DFT results

SrAu2P4 (space group Fddd), 197Au Mössbauer spectrum by DFT-r2SCAN → quadrupolar splitting for Au -8.06 mm/s, Vzz(Au) -75.8 ×10²¹ V/m², ηQ(Au) 0.10
WNi2Ir (space group Pmmn, No. 59), 193Ir Mössbauer resonance by DFT-r2SCAN → quadrupolar splitting for Ir 1.71 mm/s, Vzz(Ir) 10.6 ×10²¹ V/m², ηQ(Ir) 0.54
Y2Ir2Ga (space group C2/c, No. 15), 193Ir Mössbauer resonance by DFT-r2SCAN → quadrupolar splitting for Ir -5.65 mm/s, Vzz(Ir) -32.8 ×10²¹ V/m², ηQ(Ir) 0.85
CaAuIn4 (space group Cmcm), 197Au Mössbauer spectrum by DFT-r2SCAN → quadrupolar splitting for Au 0.38 mm/s, Vzz(Au) 3.50 ×10²¹ V/m², ηQ(Au) 0.36
Fe2IrPd (space group P4/mmm, No. 123), 193Ir Mössbauer resonance by DFT-r2SCAN → quadrupolar splitting for Ir 0.69 mm/s, Vzz(Ir) 4.46 ×10²¹ V/m², ηQ(Ir) 0.00
Mg4AuBi (space group P4/mmm, No. 123), 197Au Mössbauer resonance by DFT-r2SCAN → quadrupolar splitting for Au -1.64 mm/s, Vzz(Au) -15.5 ×10²¹ V/m², ηQ(Au) 0.00
SrMg3Ir (space group P4/nmm, No. 129), 193Ir Mössbauer resonance by DFT-r2SCAN → quadrupolar splitting for Ir -0.13 mm/s, Vzz(Ir) -0.82 ×10²¹ V/m², ηQ(Ir) 0.00
BaAuVTe3 (space group P2_1/m, No. 11), 197Au Mössbauer resonance by r2SCAN+rVV10 → quadrupolar splitting for Au -1.70 mm/s, Vzz(Au) -15.8 ×10²¹ V/m², ηQ(Au) 0.31
AuGe (space group P6_3/mmc, No. 194), 197Au Mössbauer resonance by DFT-r2SCAN → quadrupolar splitting for Au -0.88 mm/s, Vzz(Au) -8.29 ×10²¹ V/m², ηQ(Au) 0.00
LaAu4Al4 (space group P4_2/nmc, No. 137), 197Au Mössbauer resonance by DFT-r2SCAN → quadrupolar splitting for Au -1.63 mm/s, Vzz(Au) -14.9 ×10²¹ V/m², ηQ(Au) 0.46
Er5Au2Bi (space group I4/mcm, No. 140), 197Au Mössbauer resonance by DFT-r2SCAN → quadrupolar splitting for Au -2.20 mm/s, Vzz(Au) -19.6 ×10²¹ V/m², ηQ(Au) 0.59
Ba3YIr2O9 (space group P63/mmc), 193Ir Mössbauer spectrum by DFT-r2SCAN → quadrupolar splitting for Ir 4.92 mm/s, Vzz(Ir) 31.9 ×10²¹ V/m², ηQ(Ir) 0.00
RbAcAu2Sb2 (space group P-3m1, No. 164), 197Au Mössbauer resonance by r2SCAN+rVV10 → quadrupolar splitting for Au 4.25 mm/s, Vzz(Au) 40.0 ×10²¹ V/m², ηQ(Au) 0.00
CaAgAu (space group Imm2, No. 44), 197Au Mössbauer resonance by DFT-r2SCAN → quadrupolar splitting for Au 1.68 mm/s, Vzz(Au) 15.7 ×10²¹ V/m², ηQ(Au) 0.25
Ba2IrN2 (space group I4/mmm, No. 139), 193Ir Mössbauer resonance by DFT-r2SCAN → quadrupolar splitting for Ir -11.68 mm/s, Vzz(Ir) -75.8 ×10²¹ V/m², ηQ(Ir) 0.00
Ca2LaAu2 (space group P4/mbm, No. 127), 197Au Mössbauer resonance by DFT-r2SCAN → quadrupolar splitting for Au 1.80 mm/s, Vzz(Au) 16.3 ×10²¹ V/m², ηQ(Au) 0.53
Ac2AuO2 (space group I4/mmm), 197Au Mössbauer spectrum by DFT-r2SCAN → quadrupolar splitting for Au 3.23 mm/s, Vzz(Au) 30.5 ×10²¹ V/m², ηQ(Au) 0.00
Sr2LaAu (space group P4mm, No. 99), 197Au Mössbauer resonance by DFT-r2SCAN → quadrupolar splitting for Au -0.37 mm/s, Vzz(Au) -3.50 ×10²¹ V/m², ηQ(Au) 0.00
La6IrZn5 (space group Cmmm, No. 65), 193Ir Mössbauer resonance by DFT-r2SCAN → quadrupolar splitting for Ir -1.38 mm/s, Vzz(Ir) -7.88 ×10²¹ V/m², ηQ(Ir) 0.95
TlAuPuTe3 (space group Cmcm, No. 63), 197Au Mössbauer resonance by r2SCAN+rVV10 → quadrupolar splitting for Au -0.59 mm/s, Vzz(Au) -5.55 ×10²¹ V/m², ηQ(Au) 0.03
Ba6AuN (space group P-31m, No. 162), 197Au Mössbauer resonance by r2SCAN+rVV10 → quadrupolar splitting for Au 2.68 mm/s, Vzz(Au) 25.3 ×10²¹ V/m², ηQ(Au) 0.00
UIrGe (space group Pnma, No. 62), 193Ir Mössbauer resonance by DFT-r2SCAN → quadrupolar splitting for Ir 3.38 mm/s, Vzz(Ir) 21.5 ×10²¹ V/m², ηQ(Ir) 0.35
Y5IrZn4 (space group P4/mmm, No. 123), 193Ir Mössbauer resonance by DFT-r2SCAN → quadrupolar splitting for Ir -0.28 mm/s, Vzz(Ir) -1.84 ×10²¹ V/m², ηQ(Ir) 0.00
Ca8AuAs5 (space group I-4, No. 82), 197Au Mössbauer resonance by r2SCAN+rVV10 → quadrupolar splitting for Au -0.39 mm/s, Vzz(Au) -3.71 ×10²¹ V/m², ηQ(Au) 0.00
Mg2Ir2Zn (space group P4/mbm), 193Ir Mössbauer spectrum by DFT-r2SCAN → quadrupolar splitting for Ir -1.52 mm/s, Vzz(Ir) -9.65 ×10²¹ V/m², ηQ(Ir) 0.37
TiAuGa2 (space group Cmcm), 197Au Mössbauer spectrum by DFT-r2SCAN → quadrupolar splitting for Au -1.35 mm/s, Vzz(Au) -12.5 ×10²¹ V/m², ηQ(Au) 0.29
La2IrPt3Al4 (space group P-4m2, No. 115), 193Ir Mössbauer resonance by DFT-r2SCAN → quadrupolar splitting for Ir 1.22 mm/s, Vzz(Ir) 7.92 ×10²¹ V/m², ηQ(Ir) 0.00
Cu4AuZn4 (space group I4/mmm, No. 139), 197Au Mössbauer resonance by DFT-r2SCAN → quadrupolar splitting for Au -0.35 mm/s, Vzz(Au) -3.28 ×10²¹ V/m², ηQ(Au) 0.00
Co2NiIrAl4 (space group R-3m, No. 166), 193Ir Mössbauer resonance by DFT-r2SCAN → quadrupolar splitting for Ir 0.27 mm/s, Vzz(Ir) 1.73 ×10²¹ V/m², ηQ(Ir) 0.25
YIr2Ga2 (space group I4/mmm, No. 139), 193Ir Mössbauer resonance by DFT-r2SCAN → quadrupolar splitting for Ir -2.29 mm/s, Vzz(Ir) -14.8 ×10²¹ V/m², ηQ(Ir) 0.00
AgAu4Bi (space group F-43m, No. 216), 197Au Mössbauer resonance by DFT-r2SCAN → quadrupolar splitting for Au -2.52 mm/s, Vzz(Au) -23.8 ×10²¹ V/m², ηQ(Au) 0.00
BaIr2GaAs (space group I4mm, No. 107), 193Ir Mössbauer resonance by DFT-r2SCAN → quadrupolar splitting for Ir 1.32 mm/s, Vzz(Ir) 8.53 ×10²¹ V/m², ηQ(Ir) 0.12